Computed values

Q: What does DFT-r2SCAN give for Ir substituting for Al at the Σ3 (112)[1-10] symmetric tilt grain boundary in CsCl-type IrAl (substituting for Al 1.3 Å from the boundary plane, one antisite atom per 0.88 nm²) (remark: not checked against measurements)?
A: The bulk-to-segregation-site energy difference for the solute, substitutional in bulk IrAl as reference (negative = exothermic segregation) is -1.69 eV.